DFT results

LaRhNiGa2 (I-4m2), on the lattice of SrRhNiGa2 by DFT (r2SCAN) -> basal-plane resistivity due to electron-phonon scattering at room temperature 68.01 uOhm cm, c-axis electron-phonon resistivity at room temperature 24.69 uOhm cm, electron-phonon mass enhancement parameter λ 0.686, electron mean free path at room temperature 3.734 nm
Pt$_{2}$B (Pnnm, #58) by PET-OMAD-S (machine-learned potential) -> incompressibility 239 GPa
LaYMo2N6 (Amm2) by rVV10 -> computed minimum vertical band gap 1.186 eV
YInNb$_{2}$O$_{8}$ (P2, #3) by DFT (PBEsol) -> enthalpy of formation -2.80 eV atom⁻¹
Zn$_{2}$Ga$_{2}$S$_{5}$ (P$\bar{3}$m1, #164) by BEEF-vdW (remark: without LO-TO splitting) -> highest-frequency Γ mode without LO–TO splitting 419 cm-1
SrYAuSeTe2 (Cmcm) by DFT (PBEsol) -> enthalpy of formation -1.29 eV atom⁻¹
SrCaNBr (P$\bar{3}$m1, #164) by DFT (r2SCAN) -> frequency of the lowest Γ-point optical mode (negative values denote imaginary frequencies) 52.30 cm-1, one-third of the trace of the high-frequency dielectric tensor 4.565, n$_{avg}$ (long-wavelength limit, mean over directions) 2.137, optical anisotropy Δn (n$_{e}$ − n$_{o}$) -0.038
CdInPTe (R3m, #160) by DFT (r2SCAN) (remark: doubtful: the gap is so narrow that the bands may be inverted) -> m$_{e}$* 0.04 m0
BaWSe4 (I41/a) by B3LYP -> computed minimum vertical band gap 2.151 eV
SrLuAuSTe$_{2}$ (Cmcm, #63) by PET-OMAD-S+D3(BJ) (machine-learned potential) -> mean atomic volume 24.6 Å3/atom
Si$_{6}$MoWCo$_{4}$ (I4/mmm, #139) by hybrid DFT (HSE06) -> mean atomic volume 11.5 Å3/atom
MgCdO$_{2}$ (R$\bar{3}$m, #166) by DFT (r2SCAN) -> lattice parameter a 3.140 Å, unit-cell edge length c 15.75 Å, mass density 6.248 g/cc, average distance from each atom to its closest neighbor 2.192 Å, smallest first-neighbour distance of cadmium 2.344 Å, largest Cd–ligand distance in the first coordination shell 2.344 Å